Relaxed structures from a DFT study of SiH(NMe2)3 adsorbed on fluorinated rutile TiO2(110), with 5.2 terminal F and 5.2 bridging F per nm²

They can include metastable forms and reference structures, such as a clean host or a free molecule. Learned potentials proposed many of the starting structures, and made any amorphous part.

A slab (C6F12H31N3O72SiTi36), relaxed in r2SCAN+rVV10 with the first 54 atoms held:
161
Lattice="10.9719 0 0 3.3121 10.4601 0 0 0 32" pbc="T T F"
H 0.694 0.504 5
H 3.074 2.247 5
H 5.455 3.991 5
H 7.835 5.734 5
H 10.216 7.477 5
H 12.597 9.221 5
H 6.2 1.511 5.433
O 2.484 1.582 5.391
O 4.865 3.325 5.391
H 8.581 3.255 5.433
H 10.962 4.998 5.433
O 7.245 5.068 5.391
H 2.371 6.741 5.433
O 9.626 6.812 5.391
H 4.751 8.485 5.433
O 12.007 8.555 5.391
H 7.132 10.228 5.433
O 3.415 10.299 5.391
O 6.676 0.872 6.001
O 9.057 2.615 6.001
O 11.438 4.358 6.001
O 2.846 6.102 6.001
O 5.227 7.845 6.001
O 7.608 9.588 6.001
Ti 0 0 7.27
Ti 5.486 0 7.27
O 9.032 0.152 7.27
O 4.321 1.591 7.27
Ti 2.381 1.743 7.27
Ti 7.867 1.743 7.27
O 11.413 1.895 7.27
O 6.701 3.335 7.27
Ti 4.761 3.487 7.27
Ti 10.247 3.487 7.27
O 2.821 3.639 7.27
O 9.082 5.078 7.27
Ti 1.656 5.23 7.27
Ti 7.142 5.23 7.27
O 5.202 5.382 7.27
O 11.463 6.821 7.27
Ti 4.037 6.973 7.27
Ti 9.523 6.973 7.27
O 7.583 7.125 7.27
O 2.871 8.565 7.27
Ti 6.417 8.717 7.27
Ti 11.903 8.717 7.27
O 9.963 8.869 7.27
O 5.252 10.308 7.27
O 6.676 0.872 8.538
O 9.057 2.615 8.538
O 11.438 4.358 8.538
O 2.846 6.102 8.538
O 5.227 7.845 8.538
O 7.608 9.588 8.538
O 2.403 1.734 9.296
O 4.784 3.477 9.296
O 7.164 5.221 9.296
O 9.545 6.964 9.297
O 11.925 8.708 9.297
O 3.334 10.45 9.296
O 8.621 0.723 10.537
Ti 6.684 0.858 10.47
O 4.76 0.999 10.549
O 11.002 2.466 10.537
Ti 9.065 2.601 10.474
O 7.142 2.744 10.55
O 2.409 4.208 10.537
Ti 11.444 4.343 10.476
O 4.789 5.952 10.537
Ti 2.851 6.086 10.474
O 7.171 7.696 10.536
Ti 5.232 7.829 10.471
O 3.31 7.972 10.55
O 9.552 9.44 10.536
Ti 7.614 9.573 10.468
O 5.692 9.716 10.549
Ti 1.161 0.826 10.573
Ti 3.543 2.571 10.572
Ti 5.922 4.314 10.576
O 9.522 4.487 10.55
Ti 8.302 6.058 10.573
O 11.901 6.229 10.551
Ti 10.684 7.802 10.574
Ti 13.064 9.544 10.575
O 2.399 1.734 11.84
O 4.778 3.478 11.839
O 7.16 5.223 11.839
O 9.538 6.969 11.841
O 11.921 8.709 11.839
O 3.331 10.453 11.839
O 6.7 0.858 12.519
O 9.082 2.603 12.526
O 11.458 4.342 12.53
O 2.861 6.082 12.526
O 5.244 7.826 12.519
O 7.628 9.572 12.52
Ti 7.931 1.681 13.698
Ti 10.307 3.421 13.711
Ti 1.711 5.16 13.711
Ti 4.087 6.901 13.698
Ti 6.469 8.647 13.683
Ti 8.859 10.397 13.683
O 9.034 0.166 13.793
O 4.362 1.549 13.811
O 11.416 1.908 13.799
O 6.74 3.296 13.805
O 2.822 3.65 13.799
O 9.121 5.042 13.815
O 5.201 5.394 13.793
O 11.498 6.782 13.815
O 7.578 7.138 13.795
O 2.91 8.525 13.805
O 9.966 8.887 13.795
O 5.293 10.266 13.811
Ti 2.429 1.688 13.886
Ti 4.813 3.429 13.892
Ti 7.192 5.171 13.892
Ti 9.572 6.916 13.889
Ti 11.954 8.658 13.892
Ti 3.361 10.401 13.891
F 6.699 0.863 15.023
F 9.073 2.599 15.033
F 11.457 4.343 15.037
F 2.869 6.09 15.033
F 5.241 7.829 15.023
F 7.632 9.568 15.03
F 0.007 0.005 15.667
F 2.397 1.737 15.666
F 4.77 3.492 15.668
F 7.14 5.236 15.667
F 9.506 7.011 15.666
F 11.913 8.731 15.667
H 4.642 0.958 16.693
H 7.232 7.606 16.75
H 5.771 9.819 16.692
H 9.624 9.358 16.75
H 7.398 0.003 17.588
H 5.848 1.867 17.597
H 5.85 6.903 17.585
H 4.54 8.942 17.596
C 5.013 1.168 17.701
C 6.772 7.471 17.735
C 5.458 9.527 17.701
C 9.89 9.755 17.736
H 4.21 1.647 18.259
H 7.46 6.886 18.345
H 10.24 8.923 18.346
H 5.243 10.437 18.259
N 6.478 8.742 18.372
N 8.767 10.419 18.372
Si 7.678 9.503 19.364
H 8.488 8.398 19.927
N 3.585 0.108 20.43
H 5.227 1.408 20.572
H 5.164 9.393 20.571
H 1.615 0.648 20.939
H 3.663 2.149 20.939
C 4.26 1.236 21.045
C 5.619 10.264 21.045
H 4.428 1.067 22.117
H 5.729 10.052 22.116

A slab (C6F12H31N3O72SiTi36, net moment 1.3 μB), relaxed in r2SCAN+rVV10 with the first 54 atoms held:
161
Lattice="10.9719 0 0 3.3121 10.4601 0 0 0 32" pbc="T T F"
H 0.694 0.504 5
H 3.074 2.247 5
H 5.455 3.991 5
H 7.835 5.734 5
H 10.216 7.477 5
H 12.597 9.221 5
H 6.2 1.511 5.433
O 2.484 1.582 5.391
O 4.865 3.325 5.391
H 8.581 3.255 5.433
H 10.962 4.998 5.433
O 7.245 5.068 5.391
H 2.371 6.741 5.433
O 9.626 6.812 5.391
H 4.751 8.485 5.433
O 12.007 8.555 5.391
H 7.132 10.228 5.433
O 3.415 10.299 5.391
O 6.676 0.872 6.001
O 9.057 2.615 6.001
O 11.438 4.358 6.001
O 2.846 6.102 6.001
O 5.227 7.845 6.001
O 7.608 9.588 6.001
Ti 0 0 7.27
Ti 5.486 0 7.27
O 9.032 0.152 7.27
O 4.321 1.591 7.27
Ti 2.381 1.743 7.27
Ti 7.867 1.743 7.27
O 11.413 1.895 7.27
O 6.701 3.335 7.27
Ti 4.761 3.487 7.27
Ti 10.247 3.487 7.27
O 2.821 3.639 7.27
O 9.082 5.078 7.27
Ti 1.656 5.23 7.27
Ti 7.142 5.23 7.27
O 5.202 5.382 7.27
O 11.463 6.821 7.27
Ti 4.037 6.973 7.27
Ti 9.523 6.973 7.27
O 7.583 7.125 7.27
O 2.871 8.565 7.27
Ti 6.417 8.717 7.27
Ti 11.903 8.717 7.27
O 9.963 8.869 7.27
O 5.252 10.308 7.27
O 6.676 0.872 8.538
O 9.057 2.615 8.538
O 11.438 4.358 8.538
O 2.846 6.102 8.538
O 5.227 7.845 8.538
O 7.608 9.588 8.538
O 2.404 1.735 9.295
O 4.784 3.478 9.293
O 7.162 5.22 9.297
O 9.545 6.965 9.296
O 11.925 8.708 9.296
O 3.334 10.451 9.296
O 8.621 0.723 10.537
Ti 6.683 0.86 10.473
O 11.001 2.466 10.536
Ti 9.066 2.6 10.474
O 7.141 2.744 10.55
O 2.41 4.209 10.537
Ti 5.938 4.327 10.547
Ti 11.444 4.345 10.474
O 9.521 4.487 10.548
O 4.791 5.953 10.537
Ti 2.854 6.087 10.472
O 7.171 7.696 10.535
Ti 5.234 7.833 10.474
O 9.552 9.44 10.538
Ti 7.616 9.573 10.474
O 5.692 9.717 10.549
Ti 1.16 0.827 10.578
O 4.76 1 10.55
Ti 3.54 2.57 10.567
Ti 8.318 6.069 10.59
O 11.902 6.23 10.551
Ti 10.692 7.808 10.569
O 3.312 7.974 10.55
Ti 13.069 9.548 10.58
O 2.399 1.737 11.837
O 4.779 3.481 11.833
O 7.16 5.223 11.838
O 9.537 6.964 11.836
O 11.921 8.71 11.837
O 3.33 10.453 11.839
O 6.699 0.855 12.522
O 9.083 2.601 12.527
O 11.452 4.341 12.526
O 2.867 6.088 12.521
O 5.252 7.834 12.526
O 7.626 9.568 12.526
Ti 7.931 1.671 13.696
Ti 10.302 3.424 13.712
Ti 1.711 5.164 13.694
Ti 4.092 6.913 13.694
Ti 6.475 8.651 13.713
Ti 8.856 10.39 13.694
O 9.036 0.165 13.793
O 4.36 1.549 13.799
O 11.415 1.909 13.802
O 6.741 3.296 13.806
Ti 4.816 3.429 13.831
O 2.817 3.653 13.785
O 9.121 5.039 13.812
O 5.204 5.398 13.792
O 11.501 6.782 13.807
O 7.584 7.139 13.798
O 2.912 8.526 13.808
O 9.964 8.879 13.792
O 5.292 10.271 13.815
Ti 2.43 1.689 13.889
Ti 7.192 5.175 13.884
Ti 9.573 6.919 13.905
Ti 11.956 8.656 13.896
Ti 3.365 10.406 13.906
F 6.701 0.853 15.027
F 9.071 2.599 15.035
F 11.464 4.346 15.035
F 2.864 6.092 15.026
F 5.245 7.826 15.035
F 7.633 9.58 15.035
F 4.748 3.489 15.628
F 0.002 0.006 15.674
F 2.401 1.763 15.668
F 7.146 5.239 15.664
F 9.529 6.982 15.673
F 11.907 8.728 15.665
H 4.734 1.36 16.747
H 6.756 2.957 16.675
H 4.874 5.538 16.692
H 2.731 4.089 16.765
C 6.909 2.732 17.734
C 4.7 5.752 17.75
H 5.767 0.341 17.761
C 5.047 1.166 17.778
H 7.633 1.912 17.804
C 2.644 4.451 17.794
H 2.078 5.388 17.774
H 4.133 6.688 17.816
H 7.32 3.618 18.215
H 5.667 5.88 18.235
H 4.17 0.869 18.352
N 5.662 2.342 18.364
H 2.093 3.709 18.372
N 3.952 4.68 18.377
Si 4.728 3.447 19.318
H 3.617 2.632 19.864
N 5.79 4.219 20.398
H 7.089 2.576 20.541
H 4.615 5.952 20.558
H 7.824 4.138 20.934
H 6.328 6.18 20.946
C 6.91 3.538 21.02
C 5.481 5.488 21.03
H 6.726 3.359 22.087
H 5.258 5.359 22.098

A slab (C6F12H31N3O72SiTi36, net moment 2 μB), relaxed in r2SCAN+rVV10 with the first 54 atoms held:
161
Lattice="10.9719 0 0 3.3121 10.4601 0 0 0 32" pbc="T T F"
H 0.694 0.504 5
H 3.074 2.247 5
H 5.455 3.991 5
H 7.835 5.734 5
H 10.216 7.477 5
H 12.597 9.221 5
H 6.2 1.511 5.433
O 2.484 1.582 5.391
O 4.865 3.325 5.391
H 8.581 3.255 5.433
H 10.962 4.998 5.433
O 7.245 5.068 5.391
H 2.371 6.741 5.433
O 9.626 6.812 5.391
H 4.751 8.485 5.433
O 12.007 8.555 5.391
H 7.132 10.228 5.433
O 3.415 10.299 5.391
O 6.676 0.872 6.001
O 9.057 2.615 6.001
O 11.438 4.358 6.001
O 2.846 6.102 6.001
O 5.227 7.845 6.001
O 7.608 9.588 6.001
Ti 0 0 7.27
Ti 5.486 0 7.27
O 9.032 0.152 7.27
O 4.321 1.591 7.27
Ti 2.381 1.743 7.27
Ti 7.867 1.743 7.27
O 11.413 1.895 7.27
O 6.701 3.335 7.27
Ti 4.761 3.487 7.27
Ti 10.247 3.487 7.27
O 2.821 3.639 7.27
O 9.082 5.078 7.27
Ti 1.656 5.23 7.27
Ti 7.142 5.23 7.27
O 5.202 5.382 7.27
O 11.463 6.821 7.27
Ti 4.037 6.973 7.27
Ti 9.523 6.973 7.27
O 7.583 7.125 7.27
O 2.871 8.565 7.27
Ti 6.417 8.717 7.27
Ti 11.903 8.717 7.27
O 9.963 8.869 7.27
O 5.252 10.308 7.27
O 6.676 0.872 8.538
O 9.057 2.615 8.538
O 11.438 4.358 8.538
O 2.846 6.102 8.538
O 5.227 7.845 8.538
O 7.608 9.588 8.538
O 2.4 1.736 9.304
O 4.791 3.488 9.298
O 7.157 5.22 9.322
O 9.545 6.966 9.317
O 11.92 8.706 9.326
O 3.321 10.444 9.306
Ti 1.158 0.828 10.471
Ti 6.693 0.858 10.467
O 4.754 1.01 10.547
O 11.006 2.462 10.535
Ti 9.063 2.61 10.462
Ti 3.652 2.656 10.475
O 2.415 4.206 10.54
Ti 11.456 4.34 10.453
Ti 2.861 6.104 10.455
O 7.173 7.698 10.55
Ti 5.248 7.834 10.467
Ti 10.748 7.847 10.542
Ti 7.616 9.588 10.47
O 5.688 9.727 10.546
O 8.622 0.72 10.55
O 7.137 2.749 10.559
Ti 6.042 4.405 10.609
O 9.519 4.489 10.554
O 4.795 5.954 10.55
Ti 8.391 6.122 10.613
O 11.903 6.233 10.561
O 3.31 7.982 10.558
O 9.551 9.44 10.553
Ti 13.094 9.569 10.685
O 2.396 1.733 11.828
O 0.028 0.003 11.858
O 4.76 3.469 11.85
O 7.16 5.226 11.869
O 9.534 6.964 11.861
O 11.919 8.712 11.873
O 6.684 0.863 12.533
O 9.071 2.591 12.528
O 11.438 4.339 12.51
O 2.877 6.106 12.521
O 5.245 7.856 12.539
O 7.614 9.581 12.535
Ti 2.388 1.752 13.596
Ti 1.659 5.238 13.633
Ti 7.877 1.717 13.721
Ti 10.231 3.482 13.693
Ti 4.073 6.978 13.711
Ti 6.443 8.709 13.74
Ti 8.815 10.439 13.712
O 6.724 3.295 13.839
Ti 4.783 3.471 13.829
O 2.792 3.646 13.812
O 9.112 5.031 13.827
O 5.199 5.405 13.823
O 11.509 6.784 13.809
O 9.963 8.887 13.846
O 9.034 0.17 13.857
O 4.318 1.55 13.866
O 11.432 1.922 13.854
Ti 9.539 6.971 13.915
O 7.577 7.144 13.853
O 2.919 8.539 13.856
O 5.304 10.312 13.89
Ti 0.033 0.003 13.959
Ti 7.15 5.22 13.962
Ti 11.931 8.708 13.956
F 11.475 4.345 15.037
F 6.683 0.865 15.064
F 9.073 2.613 15.055
F 2.853 6.05 15.059
F 5.237 7.833 15.075
F 7.634 9.576 15.076
F 4.675 3.515 15.669
F 7.14 5.204 15.74
F 9.588 6.908 15.699
F 11.939 8.666 15.736
F 0.032 0.043 15.753
F 2.362 2 15.979
H 2.843 4.456 16.343
H 4.57 1.09 16.525
H 10.683 3.407 17.006
H 11.653 5.147 17.016
N 2.618 4.306 17.334
H 9.988 1.841 17.354
Si 2.338 2.449 17.518
C 4.773 1.149 17.588
H 12.871 6.268 17.616
H 5.679 1.751 17.721
C 12.486 5.253 17.698
C 10.559 2.664 17.788
H 4.683 4.084 17.809
H 4.088 5.753 17.756
H 4.962 0.138 17.961
C 3.857 4.736 18.068
N 3.641 1.742 18.294
N 0.873 2.164 18.279
H 0.129 0.206 18.501
H 9.982 3.11 18.604
H 12.174 5.043 18.719
C 0.683 0.953 19.078
H 3.65 4.709 19.136
H 1.638 0.52 19.369
C 3.856 1.861 19.724
H 4.748 2.463 19.94
H 11.086 1.191 19.983
H 4.006 0.873 20.174
H 3 2.329 20.214

A slab (F12H12O72Ti36), relaxed in r2SCAN+rVV10 with the first 54 atoms held:
132
Lattice="10.9719 0 0 3.3121 10.4601 0 0 0 28" pbc="T T F"
H 0.694 0.504 5
H 3.074 2.247 5
H 5.455 3.991 5
H 7.835 5.734 5
H 10.216 7.477 5
H 12.597 9.221 5
H 6.2 1.511 5.433
O 2.484 1.582 5.391
O 4.865 3.325 5.391
H 8.581 3.255 5.433
H 10.962 4.998 5.433
O 7.245 5.068 5.391
H 2.371 6.741 5.433
O 9.626 6.812 5.391
H 4.751 8.485 5.433
O 12.007 8.555 5.391
H 7.132 10.228 5.433
O 3.415 10.299 5.391
O 6.676 0.872 6.001
O 9.057 2.615 6.001
O 11.438 4.358 6.001
O 2.846 6.102 6.001
O 5.227 7.845 6.001
O 7.608 9.588 6.001
Ti 0 0 7.27
Ti 5.486 0 7.27
O 9.032 0.152 7.27
O 4.321 1.591 7.27
Ti 2.381 1.743 7.27
Ti 7.867 1.743 7.27
O 11.413 1.895 7.27
O 6.701 3.335 7.27
Ti 4.761 3.487 7.27
Ti 10.247 3.487 7.27
O 2.821 3.639 7.27
O 9.082 5.078 7.27
Ti 1.656 5.23 7.27
Ti 7.142 5.23 7.27
O 5.202 5.382 7.27
O 11.463 6.821 7.27
Ti 4.037 6.973 7.27
Ti 9.523 6.973 7.27
O 7.583 7.125 7.27
O 2.871 8.565 7.27
Ti 6.417 8.717 7.27
Ti 11.903 8.717 7.27
O 9.963 8.869 7.27
O 5.252 10.308 7.27
O 6.676 0.872 8.538
O 9.057 2.615 8.538
O 11.438 4.358 8.538
O 2.846 6.102 8.538
O 5.227 7.845 8.538
O 7.608 9.588 8.538
O 2.401 1.732 9.279
O 4.782 3.477 9.279
O 7.161 5.219 9.278
O 9.544 6.964 9.28
O 11.923 8.706 9.278
O 3.333 10.451 9.28
O 8.622 0.728 10.529
Ti 6.69 0.867 10.497
O 4.764 1.002 10.543
O 11.003 2.471 10.531
Ti 9.075 2.603 10.497
O 7.145 2.745 10.543
O 2.412 4.215 10.53
Ti 11.451 4.353 10.496
O 9.526 4.489 10.543
O 4.792 5.958 10.53
Ti 2.865 6.092 10.497
O 11.906 6.232 10.544
O 7.173 7.701 10.53
Ti 5.241 7.84 10.497
O 3.315 7.975 10.542
O 9.554 9.444 10.531
Ti 7.627 9.576 10.496
O 5.696 9.718 10.544
Ti 1.245 0.888 10.565
Ti 3.625 2.633 10.579
Ti 6.007 4.377 10.565
Ti 8.387 6.119 10.58
Ti 10.768 7.863 10.565
Ti 13.148 9.606 10.579
O 2.399 1.741 11.816
O 4.778 3.483 11.818
O 7.16 5.227 11.817
O 9.54 6.97 11.818
O 11.921 8.715 11.816
O 3.329 10.457 11.818
O 6.698 0.861 12.523
O 9.077 2.605 12.523
O 11.457 4.349 12.523
O 2.867 6.092 12.523
O 5.247 7.834 12.523
O 7.628 9.577 12.522
Ti 7.891 1.728 13.715
Ti 10.264 3.483 13.714
Ti 1.681 5.215 13.713
Ti 4.056 6.965 13.716
Ti 6.436 8.71 13.714
Ti 8.813 10.458 13.713
O 9.031 0.174 13.791
O 4.362 1.553 13.784
O 11.411 1.916 13.791
O 6.74 3.298 13.788
O 2.818 3.66 13.789
O 9.122 5.04 13.787
O 5.2 5.402 13.793
O 11.502 6.787 13.788
O 7.581 7.146 13.792
O 2.912 8.528 13.787
O 9.962 8.888 13.792
O 5.293 10.271 13.786
Ti 2.396 1.738 13.9
Ti 4.791 3.479 13.903
Ti 7.164 5.224 13.904
Ti 9.543 6.972 13.905
Ti 11.922 8.701 13.904
Ti 3.331 10.452 13.904
F 6.694 0.864 15.023
F 9.075 2.608 15.023
F 11.455 4.352 15.022
F 2.864 6.094 15.023
F 5.245 7.838 15.023
F 7.625 9.582 15.022
F 2.405 1.734 15.655
F 4.776 3.474 15.657
F 7.163 5.22 15.658
F 9.542 6.96 15.659
F 11.925 8.711 15.658
F 3.333 10.449 15.658
